Calculated properties

Mg3S2Se in Cc | r²SCAN | me*: 0.26 m0
Co2Mg3Nd4 in P2/m | r²SCAN | volume: 26 Å3/atom